Calculated properties

We ran SevenNet-0 (machine-learned potential) on the (110) surface of L10 PtNi [P4/mmm] (7.6 Å film) and found that its surface energy is 2.11 J/m2.
When the (110) surface of L10 NiMn [P4/mmm] (8.2 Å film) is calculated with GGA-PBE, the surface energy is 1.75 J/m2.
When Cd8TeSe7 [P3m1] is calculated with GGA-PBE, the mean electron effective mass is 0.05 m_e.
When a (1 1 0) slab of boron nitride (BN) [F-43m] (7.7 Å slab) is calculated with GGA-PBE (remark: doubtful: it includes the strain energy of another functional's geometry), the surface energy is 2.81 J/m2.